| Compound | Case | Functional | Remark | Result |
|---|---|---|---|---|
| bare Mo(110) | reaction Mo(CO)6 → Mo(CO)5* + CO*, 1.12 nm² cell, gas at 10 Pa | transition-state theory on optB88-vdW//r2SCAN+rVV10 | r2SCAN+rVV10 missed its lab check on sticking probabilities; a higher saddle may lie on the way; the adsorbed molecule has a nearly broken bond | Arrhenius activation energy of the surface reaction starting from the adsorbed state at 250 °C 0.18 eV; log10 of the rate constant from the adsorbed state in s⁻¹ at 250 °C 10.8 |
| AlN(0001) with θ(NH2) = 0.75 and θ(NH3) = 0.25 per top-layer Al atom | reaction Mo(PhEt)2 → Mo(PhEt)* + PhEt (Mo(PhEt)2 = bis(ethylbenzene)molybdenum), at a gas pressure of 10 Pa, in a 1.00 nm² simulation cell | transition-state theory on r2SCAN+rVV10 | this method missed its lab check on sticking probabilities; a lower path may exist; from a constrained structure, not a true saddle; the polar slab has an unscreened field; with estimated vibrations | Arrhenius activation energy of the surface reaction starting from the adsorbed state at 250 °C 1.48 eV; log₁₀ of the Arrhenius prefactor for the surface reaction starting from the adsorbed state, in s⁻¹, at 250 °C 11.1; log10 of the rate constant from the adsorbed state in s⁻¹ at 250 °C -3.2 |
| amorphous WO3 with 4.1 OH/nm² (model of the native oxide on W) | reaction O-H* + Ru(EtCp)2 → O-Ru(EtCp)* + EtCpH (Ru(EtCp)2 = bis(ethylcyclopentadienyl)ruthenium) at a full inhibitor layer of bis(dimethylamino)dimethylsilane (bound by SiMe2(NMe2)2 + 2 H* → SiC4H13N* + C2H7N; 2.0 per nm²), less one molecule per cell,, at a gas pressure of 10 Pa, in a 1.46 nm² simulation cell | transition-state theory on optB88-vdW//r2SCAN+rVV10 | not checked against measurements; from a constrained structure, not a true saddle; one patch of a glass that a learned potential made; with estimated vibrations | Arrhenius activation energy of the surface reaction starting from the adsorbed state at 250 °C 1.87 eV; log10 of the rate constant from the adsorbed state in s⁻¹ at 250 °C -4.9; log10 of the backward rate constant (s⁻¹) at 250 °C 12.6; lg of the reactive collision probability at the surface at 250 °C -10.8 |
| bare (110) face of tungsten | reaction Hf(OtBu)4 → C16H35HfO4* + H* (by C-H scission; Hf(OtBu)4 = tetrakis(tert-butoxo)hafnium) at a full inhibitor layer of pyridine (bound by pyridine → C5H4N* + ½ H2; 4.7 per nm²), less one molecule per cell,, at a gas pressure of 10 Pa, in a 1.48 nm² simulation cell | transition-state theory on r2SCAN+rVV10 | not checked against measurements; the inhibitors move aside, over an unknown barrier; with estimated vibrations | Arrhenius activation energy of the surface reaction starting from the adsorbed state at 250 °C 1.16 eV; log₁₀ of the Arrhenius prefactor for the surface reaction starting from the adsorbed state, in s⁻¹, at 250 °C 9.7; log10 of the rate constant from the adsorbed state in s⁻¹ at 250 °C -1.5; log10 of the backward rate constant (s⁻¹) at 250 °C 10.2; lg of the reactive collision probability at the surface at 250 °C -9.9 |
| amorphous Al2O3 film surface with an areal OH density of 7.2/nm² | reaction O-H* + MoCl5 → O-MoCl4* + HCl at a full inhibitor layer of acetylacetone (enol) (bound by Hacac + OH* → C5H7O2* + H2O; 3.6 per nm²), at a gas pressure of 10 Pa, in a 1.11 nm² simulation cell | transition-state theory on rev-vdW-DF2//r2SCAN+rVV10 | not checked against measurements; a surface atom is drawn up, over an unknown barrier; an unconfirmed saddle; one patch of a glass that a learned potential made; the adsorbed precursor is ionized, so this holds only at about one per cell; the slab has a lower form; with estimated vibrations | Arrhenius activation energy of the surface reaction starting from the adsorbed state at 400 °C 1.89 eV; log10 of the rate constant from the adsorbed state in s⁻¹ at 400 °C -3.8 |
| aminated m-HfO2(001) with 3.8 bridging NH2/nm² and 3.8 bridging OH/nm² | reaction N-H* + SiMe3(NMe2) → N-SiMe3* + HNMe2 (SiMe3(NMe2) = (dimethylamino)trimethylsilane), at a gas pressure of 10 Pa, in a 1.06 nm² simulation cell | transition-state theory on optB88-vdW//r2SCAN+rVV10 | r2SCAN+rVV10 missed its lab check on sticking probabilities; a lower path may exist; the slab has a lower form | Arrhenius activation energy of the surface reaction starting from the adsorbed state at 250 °C 1.52 eV; log10 of the rate constant from the adsorbed state in s⁻¹ at 250 °C -3.8; log10 of the backward rate constant (s⁻¹) at 250 °C -4.1; lg of the reactive collision probability at the surface at 250 °C -14.4 |
| methylated amorphous SiO2 with 2.8 × 10¹⁴ Si-CH3/cm² and 1.4 × 10¹⁴ OH/cm² (SiOCH model) | reaction OH* + MeSO3H → O3SMe* + H2O (MeSO3H = methanesulfonic acid), at a gas pressure of 10 Pa, in a 1.45 nm² simulation cell | transition-state theory on r2SCAN+rVV10 | this method missed its lab check on sticking probabilities; a higher saddle may lie on the way; a lower path may exist; one patch of a glass that a learned potential made; the saddle covers only part of the step; the slab may have a lower form | Arrhenius activation energy of the surface reaction starting from the adsorbed state at 250 °C 0.93 eV; log₁₀ of the Arrhenius prefactor for the surface reaction starting from the adsorbed state, in s⁻¹, at 250 °C 12.3; log10 of the rate constant from the adsorbed state in s⁻¹ at 250 °C 3.3; log10 of the backward rate constant (s⁻¹) at 250 °C 4.8; lg of the reactive collision probability at the surface at 250 °C -6.0 |
| bare (111) face of copper | reaction HfCpCl3 → HfCl3* + C5H5* (HfCpCl3 = trichloro(cyclopentadienyl)hafnium) at a full inhibitor layer of acetylacetone (enol) (bound by Hacac → C5H7O2* + ½ H2; 2.7 per nm²), at a gas pressure of 10 Pa, in a 1.48 nm² simulation cell | transition-state theory on optB88-vdW//r2SCAN+rVV10 | not checked against measurements; from a constrained structure, not a true saddle; the inhibitors move aside, over an unknown barrier; with estimated vibrations | Arrhenius activation energy of the surface reaction starting from the adsorbed state at 250 °C 1.01 eV; log10 of the rate constant from the adsorbed state in s⁻¹ at 250 °C 3.4; log10 of forward reaction events per site per second at 250 °C, disregarding the reverse reaction -3.5 |
| a-Si3N4 surface bearing 4.3 NH2 groups and 4.3 NH groups per nm² | reaction N-H* + Hf(OiPr)4 → N-Hf(OiPr)3* + iPrOH (Hf(OiPr)4 = tetraisopropoxohafnium), at a gas pressure of 10 Pa, in a 2.33 nm² simulation cell | transition-state theory on rev-vdW-DF2//r2SCAN+rVV10 | this method missed its lab check on sticking probabilities; its edge-sharing tetrahedra may be unusually reactive; one patch of a glass that a learned potential made; the slab has a lower form | Arrhenius activation energy of the surface reaction starting from the adsorbed state at 250 °C 0.73 eV; log10 of the rate constant from the adsorbed state in s⁻¹ at 250 °C 6.3; log10 of the backward rate constant (s⁻¹) at 250 °C 12.7; lg of the reactive collision probability at the surface at 250 °C -1.6 |
| clean Si(100)-p(2×2) with buckled dimers | reaction B2H6 → B2H5* + H*, at a gas pressure of 10 Pa, in a 1.18 nm² simulation cell | transition-state theory on rev-vdW-DF2//r2SCAN+rVV10 | this method missed its lab check on sticking probabilities; a lower path may exist; other bonds change too | Arrhenius activation energy of the surface reaction starting from the adsorbed state at 250 °C 0.02 eV; log10 of the rate constant from the adsorbed state in s⁻¹ at 250 °C 11.5; log10 of the backward rate constant (s⁻¹) at 250 °C 0.7; log10 of forward reaction events per site per second at 250 °C, disregarding the reverse reaction 3.7 |
| clean TiN(100) | reaction iPrOH → OiPr* + H* (by O-H scission, with the H going to the surface's N; iPrOH = isopropanol), at a gas pressure of 10 Pa, in a 1.16 nm² simulation cell | transition-state theory on optB88-vdW//r2SCAN+rVV10 | r2SCAN+rVV10 missed its lab check on sticking probabilities; its electronic state is in doubt | Arrhenius activation energy of the surface reaction starting from the adsorbed state at 250 °C 0.25 eV; log10 of the rate constant from the adsorbed state in s⁻¹ at 250 °C 10.3; log10 of the backward rate constant (s⁻¹) at 250 °C 10.8; log10 of forward reaction events per site per second at 250 °C, disregarding the reverse reaction 4.5 |
| bare (0001) face of ruthenium | reaction [C4H10O3P]H* + Hf(NEtMe)4 → [C4H10O3P]Hf(NEtMe)3* + HNEtMe (Hf(NEtMe)4 = tetrakis(ethylmethylamido)hafnium) at a full inhibitor layer of butylphosphonic acid (bound by BuPO3H2 → PC4H10O3* + ½ H2; 5.7 per nm²), at a gas pressure of 10 Pa, in a 1.57 nm² simulation cell | transition-state theory on rev-vdW-DF2//r2SCAN+rVV10 | not checked against measurements; a lower path may exist; from a constrained structure, not a true saddle; the reference layer relaxed to a lower form; with estimated vibrations | Arrhenius activation energy of the surface reaction starting from the adsorbed state at 250 °C 7.17 eV; log10 of the rate constant from the adsorbed state in s⁻¹ at 250 °C -59.3; lg of the reactive collision probability at the surface at 250 °C -74.1 |
| amorphous Ta2O5 film surface with an areal OH density of 4.7/nm² | reaction O-H* + Ru(tmm)(CO)3 → O-Ru(CO)3(tmm·H)* (Ru(tmm)(CO)3 = tricarbonyl(trimethylenemethane)ruthenium) at a full inhibitor layer of acetylacetone (enol) (bound by Hacac + OH* → C5H7O2* + H2O; 3.1 per nm²), at a gas pressure of 10 Pa, in a 1.27 nm² simulation cell | transition-state theory on r2SCAN+rVV10 | not checked against measurements; one patch of a glass that a learned potential made; the slab has a lower form; with estimated vibrations | Arrhenius activation energy of the surface reaction starting from the adsorbed state at 250 °C 1.80 eV; log₁₀ of the Arrhenius prefactor for the surface reaction starting from the adsorbed state, in s⁻¹, at 250 °C 12.9; log10 of the rate constant from the adsorbed state in s⁻¹ at 250 °C -4.4; log10 of the backward rate constant (s⁻¹) at 250 °C 3.6; log10 of forward reaction events per site per second at 250 °C, disregarding the reverse reaction -11.9 |
| amorphous TiO2 with 4.1 OH per nm² | reaction Ru(chd)(CO)3 → Ru(chd)(CO)2* + CO (Ru(chd)(CO)3 = tricarbonyl(1,3-cyclohexadiene)ruthenium), 1.46 nm² cell, gas at 10 Pa | transition-state theory on HSE06-D3(BJ)//r2SCAN+rVV10 | r2SCAN+rVV10 missed its lab check on sticking probabilities; a lower path may exist; one patch of a glass that a learned potential made | Arrhenius activation energy of the surface reaction starting from the adsorbed state at 250 °C 1.84 eV; log10 of the rate constant from the adsorbed state in s⁻¹ at 250 °C -4.5; log10 of the backward rate constant (s⁻¹) at 250 °C 8.0; lg of the reactive collision probability at the surface at 250 °C -12.8 |
| hydroxylated monoclinic ZrO2(-111), with 4.5 bridging OH per nm² | reaction O-H* + Ru(EtCp)2 → O-Ru(EtCp)* + EtCpH (Ru(EtCp)2 = bis(ethylcyclopentadienyl)ruthenium) at a full inhibitor layer of bis(dimethylamino)dimethylsilane (bound by SiMe2(NMe2)2 + H* → SiC4H12N* + C2H7N; 2.3 per nm²), less one molecule per cell,, 1.33 nm² cell, gas at 10 Pa | transition-state theory on r2SCAN+rVV10 | not checked against measurements; with estimated vibrations | Arrhenius activation energy of the surface reaction starting from the adsorbed state at 250 °C 2.65 eV; log₁₀ of the Arrhenius prefactor for the surface reaction starting from the adsorbed state, in s⁻¹, at 250 °C 12.5; log10 of the rate constant from the adsorbed state in s⁻¹ at 250 °C -13.0; log10 of the backward rate constant (s⁻¹) at 250 °C 5.4; lg of the reactive collision probability at the surface at 250 °C -21.0 |
| bare (111) face of platinum | reaction Hf(NEtMe)4 → C12H31HfN4* + H* (by C-H scission; Hf(NEtMe)4 = tetrakis(ethylmethylamido)hafnium), at a gas pressure of 10 Pa, in a 1.07 nm² simulation cell | transition-state theory on rev-vdW-DF2//r2SCAN+rVV10 | this method missed its lab check on sticking probabilities; crowded by its periodic images; its electronic state is in doubt; with estimated vibrations | Arrhenius activation energy of the surface reaction starting from the adsorbed state at 250 °C 0.59 eV; log10 of the rate constant from the adsorbed state in s⁻¹ at 250 °C 7.4; log10 of the backward rate constant (s⁻¹) at 250 °C 6.5; lg of the reactive collision probability at the surface at 250 °C 0.0 |
| Cu native-oxide surrogate, Cu2O(100) with 5.6 bridging OH per square nanometer | reaction O-H* + hexyne → O-(hexyne·H)* (hexyne = 3-hexyne), at a gas pressure of 10 Pa, in a 1.43 nm² simulation cell | transition-state theory on HSE06-D3(BJ)//r2SCAN+rVV10 | r2SCAN+rVV10 missed its lab check on sticking probabilities; a lower path may exist | Arrhenius activation energy of the surface reaction starting from the adsorbed state at 250 °C 1.93 eV; log10 of the rate constant from the adsorbed state in s⁻¹ at 250 °C -7.3; log10 of the backward rate constant (s⁻¹) at 250 °C -11.7; lg of the reactive collision probability at the surface at 250 °C -16.9 |
| bare Si0.5Ge0.5(100), with buckled dimers (p(2×2)) | reaction Ge2H6 → GeH2(GeH3)* + H*, 1.22 nm² cell, gas at 10 Pa | transition-state theory on rev-vdW-DF2//r2SCAN+rVV10 | this method missed its lab check on sticking probabilities; a lower path may exist; one random arrangement of the alloy | Arrhenius activation energy of the surface reaction starting from the adsorbed state at 250 °C 0.20 eV; log10 of the rate constant from the adsorbed state in s⁻¹ at 250 °C 9.7; log10 of the backward rate constant (s⁻¹) at 250 °C -1.3; log10 of forward reaction events per site per second at 250 °C, disregarding the reverse reaction 2.7 |